CdGePAs (R3m), -3% uniaxial strain along [0001], other dimensions held by PET-OMAD-S (machine-learned potential) → E_strained − E_unstrained 7.547 meV per atom, uniaxial normal stress (compression negative) -3.395 GPa
Ir2ZnSi2 (No. 164), (0001) plane strained biaxially by +1% by PET-MAD-S 1.6 (machine-learned potential) → E_strained − E_unstrained 2.042 meV per atom, ⟨σ∥⟩ (tension positive) 2.220 GPa
ZnBi2O6 (No. 31), +1.2% [010] uniaxial strain by DFT (PBE) → E_strained − E_unstrained 0.322 meV per atom, uniaxial normal stress (compression negative) 0.889 GPa
AlCu2InO4 (P-3m1), -2.4% biaxial strain in the (0001) plane by MACE-MPA-0+D3(BJ) (machine-learned potential) → E_strained − E_unstrained 10.01 meV per atom, ⟨σ∥⟩ (tension positive) -5.888 GPa